Computed values

With optB86b-vdW, we obtain for orthorhombic (NO2)8PaSb7F48 (Immm) a V/N of 14.0 A^3/atom.

Calculations on orthorhombic LiNiSbO4 (Imma) with r2SCAN+U yield a V/N of 11.2 A^3/atom.